Simulation summary

r2SCAN run on Si on Ga's site with added H near the interface of Al2O3 on cation-terminated In0.5Ga0.5As(001), 3.7 Å into the In0.5Ga0.5As from interface 1, its upper cation-terminated (001) face against Al2O3 (remark: one site in one model; one charge is only metastable; the same calculation in HSE06 missed its lab check) finished: +1/0 trap level above the In0.5Ga0.5As valence band edge = -0.28 eV